DFT results

formula  symmetry  theory  average Zn-site bond length (12 nearest neighbors) [angstrom]
Ni7Zn3  C2/m  DFT (PBEsol)  2.504